DFT results

When C2H5 on the (0001) surface of ruthenium precovered with 5.9 CH3 species per nm² (simulation cell of 1.02 nm² in the surface plane) is calculated with rev-vdW-DF2, the shortest C-Ru distance (adsorbate C, surface Ru) is 2.16 angstrom, the longest C-H bond length in the adsorbate is 1.14 angstrom and the internal C-C bond length of the adsorbate is 1.52 angstrom.